CdIn2Se2Te2 [C2, #5] by optB88-vdW => volume 32.9 Å³ per atom
YNi2GeSb [Fmm2, #42] by PBEsol => volume 17.2 Å³ per atom
HfMo3Zr2C2N4 [Amm2] by HSE06 => volume 11.1 Å³ per atom
SrMg2TeO6 [R-3], at 7.5 GPa by PBEsol => volume 12.1 Å³ per atom